Calculated properties

- RbY3Pt8 in R3m: GGA-PBEsol K0 162 GPa
- U2O5 in C2/c: r²SCAN K0 138 GPa
- Ru2Ir3 in C2/c: r²SCAN density 18.57 g/cm^3, energy above the lowest-energy combination of other phases 17 meV/atom, atomisation energy per atom 6.82 eV atom⁻¹, Fermi-level density of states 0.92 per eV per atom
- NaCo2B2 in I4/mmm: r²SCAN shear modulus 48 GPa, elastic modulus 116 GPa
- zinc-blende GeSi: r²SCAN+rVV10 E_surf of the energetically most favourable (001) termination 1.298 J m-2, WF of the (001) termination with the lowest surface energy 4.86 eV
- Ti3Ir3Al2 in R-3m, (10-11) surface: r²SCAN surface energy 1.28 J m-2
- ScSbS3 in R3m: r²SCAN+D4 K0 37 GPa
- Hf2SnN MAX phase in P63/mmc, isolated Cu solute atom: r²SCAN enthalpy of dissolution per Cu atom -0.07 eV, E_sol(Cu) at the solubility limit 0.02 eV, misfit volume of Cu -6.1 Å^3, solution enthalpy difference (at saturation minus from the element) 0.09 eV
- CuZr2S4 in Fd-3m: r²SCAN K0 94 GPa
- Ho2NiIn in P4/mmm: r²SCAN average volume per atom 22.2 Å³ per atom
- Nd4Mg3Os2 in P2/m: r²SCAN average volume per atom 26.9 Å³ per atom
- Y2Rh in I4/mcm, (211) surface plane: r²SCAN r2SCAN molecular adsorption energy of CH4 -0.17 eV